Computed values

Within TASK, interstitial-type H defect near the boundary of non-crystalline HfO$_{2}$ on non-crystalline Al$_{2}$O$_{3}$ (0.3 Å from interface 2 in a-Al$_{2}$O$_{3}$, bonded to 1 O for q = +1 and to 2 Hf for q = -1) (remark: one site in one model; a metastable level in HSE06; not converged with the cell's size; the same calculation in HSE06 missed its lab check) is found to have a 0/-1 trap level above the valence band edge of amorphous HfO$_{2}$ of 0.91 eV.
A C atom (bonded to 2 H and C, and to Hf of the surface; one of 2 alike) of intact adsorbed C2H4 on bare monoclinic HfO2(-111) (coverage 0.76 per nm²) was studied in PBEsol ΔSCF on r2SCAN+rVV10 geometries (remark: not checked against measurements), where its C 1s core-electron binding energy shift (ΔCEBE) relative to C bound to 2 H and C in an isolated C$_{2}$H$_{4}$ molecule equals -0.83 eV.
the gas-phase reaction Cr(CO)5(PF3) → Cr(CO)4(PF3) + CO was studied in CCSD(T)//PBE0-D3(BJ), where its BDE at 298 K equals 183.6 kJ mol⁻¹.
the reaction CN* → C* + N* on CoSi(100) was studied in non-spin-polarized r2SCAN+rVV10//rev-vdW-DF2 in VASP (remark: the same calculation in rev-vdW-DF2 missed its lab check; these minima needn't be the lowest), where its forward barrier height from the neighboring reactant-side minimum to the saddle point equals 2.114 eV and its reverse barrier from the local minimum just after the transition state equals 0.573 eV.
CHCCCH(ads) → 2 CHC(ads) on IrSi(011) (Si termination, cell axes b < a < c) was studied in rev-vdW-DF2 (remark: this method missed its lab check; the barrier may be too low, as DFT didn't follow the whole path), where its activation energy (E$_{a}$) relative to the adsorbed reactant state equals 1.79 eV and its saddle-point energy with respect to the gaseous reactant equals -1.27 eV.
Within RPBE on rescaled r2SCAN geometries, an added chlorine atom in amorphous WSi$_{2}$ (in one cell, at the most stable site, with nearby atoms W 2.40, W 2.47, Si 2.81 Å away, without zero-point energy) (remark: not checked against measurements; the glass itself settled at a site, which makes this unsure; a site's energy may be too low, if the glass itself settled; a most stable site has a host atom moved to another place, and a lower one may have been missed; a learned potential made the glass) is found to have a ΔE$_{sol}$ per atom from Cl$_{2}$(g) at the lowest-energy site of 1.41 eV.
near-interface regular Hf–O bond, a-HfO$_{2}$ on a-InGa$_{3}$Zn$_{2}$O$_{8}$ (3.0 Å into the amorphous HfO2 from interface 1, total charge 0, reaction: Hf-O + H2 → Hf-H + H-O) was studied in HSE06 (remark: one path at one site in one model; the reactants have a lower arrangement; the products have a lower arrangement; not checked against measurements), where its energy change of the reaction (products minus reactants) equals 0.08 eV.
A manganese atom occupying a silicon lattice site in beta-N$_{4}$Si$_{3}$ (charge -2, spin 5/2, about Cs symmetry, nucleus: Si with 4 N at 1.64 to 1.75 Å, 3.1 Å from the atom with the most spin) was studied in DD-PBE0 on HSE06 geometries, where its spin density integrated over the atom's Voronoi cell equals 0.013 electrons.
A Ga atom (bonded to 5 O at 1.85 to 2.01 Å; 1.9 Å from the defect's centre; 0.8 Å into the amorphous In3GaZn2O8 from the interface) at an O vacancy (charge +2; 0.1 Å into the amorphous In3GaZn2O8 from the interface) in a stack of amorphous Al$_{2}$O$_{3}$/amorphous In$_{3}$GaZn$_{2}$O$_{8}$ heterostructure was studied in r2SCAN ΔSCF on HSE06 geometries (remark: atoms' shifts narrowly missed their lab check; one small model of the interface; includes a wider rearrangement of the stack; atoms move off their sites), where its gallium 2p binding energy minus its average over the interior of the amorphous In$_{3}$GaZn$_{2}$O$_{8}$ lacking the defect equals -0.02 eV.
Within transition-state theory on r2SCAN+rVV10, the reaction RuO4 → RuO3* + O* on clean (111) surface of platinum (at a gas pressure of 10 Pa, in a 1.07 nm² simulation cell) (remark: this method missed its lab check on sticking probabilities; a structure isn't fully relaxed; its electronic state is in doubt) is found to have a log10 of the reverse rate constant in s⁻¹ at 250 °C of 6.7 and a log10 of the site-normalized forward reaction rate in s⁻¹ at 250 °C, treating the reaction as irreversible of 4.3.
a single gas-phase pair of neutral Ca and Tl atoms (lowest state found, referenced to the free atoms) was studied in scalar-relativistic MP2 (remark: not checked against measurements; lacks spin-orbit coupling, which matters here), where its pair interaction energy at an interatomic distance of 1.6 Å equals 20.17 eV, its pair interaction energy at an interatomic distance of 1.8 Å equals 10.22 eV, its pair interaction energy at an interatomic distance of 2 Å equals 5.118 eV, its pair interaction energy at an interatomic distance of 2.2 Å equals 2.478 eV, its pair interaction energy at an interatomic distance of 2.4 Å equals 1.160 eV and its pair interaction energy at an interatomic distance of 2.6 Å equals 0.570 eV.
Within rev-vdW-DF2, solid Al(hmds)(C7H13N)H2 (C7H13N has SMILES C1CN2CCC1CC2) (molecular crystal, space group P21/c, 4 formula units per primitive cell, hypothetical packing copied from the Ga analogue) is found to have a ⟨Al–N⟩ of 1.951 angstrom, a minimum intermolecular H–H distance of 2.20 angstrom, a closest approach of carbon and hydrogen atoms in different molecules of 2.84 angstrom, a closest approach of silicon and hydrogen atoms in different molecules of 3.34 angstrom and a closest approach of aluminum and carbon atoms in different molecules of 4.11 angstrom.
Within rev-vdW-DF2, the reaction Mo(N(CH3)2)* → Mo(CH3NCH2)* + H* on Mo(110) is found to have a transition-state C–H bond length for the bond being broken of 1.50 angstrom, an imaginary frequency of the transition state (magnitude, rigid slab) of 961 cm⁻¹, a net Bader charge of the adsorbate at the transition state of -0.56 e and a ZPE correction to the forward barrier of -0.17 eV.
Within CCSD(T)//ωB97X-D3(BJ), the gas-phase ion-pair formation e⁻ + BH3(SMe2) → BH2(SMe2)⁺ + H⁻ + e⁻ (remark: not checked against measurements) is found to have a thermochemical threshold E$_{th}$(0 K) of 9.16 eV.
Within HSE06 band edges on the r2SCAN+rVV10 line-up, a shorted capacitor of polar (Pca21) HfO2 (001) between V(110) electrodes (8 cation planes thick, bcc V strained to fit the film, abrupt single-domain model, polarization counted from cubic fluorite) (remark: this method missed its lab check) is found to have an electron barrier height for polarization directed away from the interface of 1.79 eV, a conduction-band offset from the electrode Fermi level (P toward the interface) of 1.41 eV, a p-type Schottky barrier with polarisation pointing away from the interface of 4.33 eV and a φ$_{Bp}$ at the interface where P points from the film into the electrode of 4.71 eV.
A boron atom occupying an arsenic lattice site in AsGa (charge 0, atom: B with 3 Ga at 2.09 Å, part of the defect) was studied in r²SCAN, where its ground-state Bader charge of B equals -0.44 e.